## gaseous Hf(NCO), name: (isocyanato)hafnium
G0W0@ωB97X-D3(BJ)//ωB97X-D3(BJ) results
remark: not checked against measurements
electron binding energy of occupied level 7, numbered downward from the highest with degenerate levels taken together: 17.8 eV
electron binding energy of occupied level 8, numbered downward from the highest with degenerate levels taken together: 28.5 eV
electron binding energy of occupied level 9, numbered downward from the highest with degenerate levels taken together: 33.9 eV

## Ti-doped tetragonal Hf0.5Zr0.5O2 (P42/nmc) with 12.5% of the cation sites substituted, clamped to the polar phase's (111) plane at +2% biaxial strain, in its own lowest orientation, one quasi-random Hf14Zr14Ti4O64 cell
HSE06 on r2SCAN+rVV10 geometries results
remark: not checked against measurements; the tetragonal cell is distorted, and is tetragonal only on average
highest occupied electronic level measured from that of the polar Pca2_1 film, with energies lined up at the anions: -0.03 eV
conduction-band-minimum shift from the polar Pca21 film's value, anion-aligned: 0.09 eV

## the gas-phase protolysis SiH2ClOCH3 + CH3OH → SiH2(OCH3)2 + HCl
ωB97X-D3(BJ) results
reaction entropy change ΔS at 298 K and a pressure of 1 bar: -23.6 J/(mol K)
vibrational zero-point term in Δ_rH: -9.4 kJ/mol

## the reactant complex of the gas-phase oxidative addition Rh(CH2CHCH2)(CO) + HBr → RhH(CH2CHCH2)Br(CO), singlet
PW6B95-D3(BJ)//ωB97X-D3(BJ) results
remark: not checked against measurements
H_rel (298 K, separated reactants as zero): -60.8 kJ/mol

## Ir(111) surface with a 1/4 ML (2×2) oxygen overlayer in fcc hollow sites, C atom (bonded to 3 H and N; C-N 1.48 Å; one of 2 alike) of intact adsorbed AlH3(NMe3), coverage 0.98 per nm²
r2SCAN ΔSCF on r2SCAN+rVV10 geometries results
remark: not checked against measurements; at best metastable, as a reacted form is lower
core-level C 1s binding-energy shift (relative to C bonded to 3 H and N in gaseous AlH3(NMe3), after adding the adsorbate-free surface's work function): -1.56 eV
initial-state part of the C 1s shift (relative to C bonded to 3 H and N in gaseous AlH3(NMe3), after adding the adsorbate-free surface's work function): -0.02 eV
final-state (screening) part of the C 1s shift (relative to C bonded to 3 H and N in gaseous AlH3(NMe3), after adding the adsorbate-free surface's work function): -1.54 eV

## tantalum nitride (TaN) [P-62m], solute Ni atoms, rich limits set by the pure elements or spontaneous vacancies, ignoring other compounds
optB86b-vdW on r2SCAN geometries results
remark: not checked against measurements; may not be converged with the cell's size; this route is in doubt
Ta-rich equilibrium activation enthalpy of interstitial diffusion, with its most stable site as the zero of energy: 3.84 eV
N-rich equilibrium activation enthalpy of interstitial diffusion, with its most stable site as the zero of energy: 6.52 eV

## Ru(CH2CHCH2)2(cod) adsorbed on Ru(0001) precovered with 7.5 O per nm², 1.59 nm² cell, cod: 1,5-cyclooctadiene
RPBE//rev-vdW-DF2 results
remark: the same calculation in rev-vdW-DF2 missed its lab check on clean surfaces; it may split as it lands
adsorption energy difference from the bare surface (positive if weaker): -0.18 eV

## Σ5 (210)[001] symmetric tilt GB in CsCl-type NiAl with Mn on Ni sites, 1.36 solute atoms per nm²
PBEsol results
Mn dopant magnetic moment: 2.94 μB

## hydroxylated monoclinic ZrO2(-111), with 4.5 bridging OH per nm², reaction O-H* + Zr(OtBu)4 → O-Zr(OtBu)3* + tBuOH (first ligand exchange), 1.33 nm² cell
rev-vdW-DF2//r2SCAN+rVV10 results
remark: not checked against measurements; includes a rearrangement of the surface
ΔE_ads of the pre-reaction complex (negative when bound): -2.17 eV

## β-Si3N4(0001) surface terminated with 6.0 NH2 and 6.0 NH per nm², band of the antisymmetric N-H stretch of weakly hydrogen-bonded NH2 bonded to Si (2 modes per cell) at the reacting site after the step N-H* + Mo(NtBu)2(NMe2)2 → N-Mo(NtBu)2(NMe2)* + HNMe2, 1.5 nm² cell
r2SCAN+rVV10 results
remark: such values missed their lab check in r2SCAN+rVV10; the product may have lower forms
intensity-weighted band center in the harmonic approximation: 3597 cm-1
harmonic wavenumber after deuteration (H → D): 2651 cm-1

## amorphous In-Ga-Zn oxide (In:Ga:Zn = 3:2:1), O atom (bonded to 2 In and 2 Zn; 3.69 Å from the defect) at interstitial H (charge +1; as a hydroxyl; nearest metals Zn at 2.4 Å, In at 2.5 Å, Zn at 2.5 Å, Ga at 2.6 Å and Zn at 2.7 Å)
LAK on r2SCAN geometries results
remark: such values missed their lab check; a learned potential made the glass
¹⁷O QCC (C_Q): 2.04 MHz

## reaction of GeH4 with CH3C(O)OH to form GeH3OC(CH3)(O) and H2 in the gas phase
ωB97M-V//ωB97X-D3(BJ) results
remark: this method missed its lab check on activation energies
298 K activation enthalpy for the singlet channel measured from the separated-reactant asymptote: 149.4 kJ/mol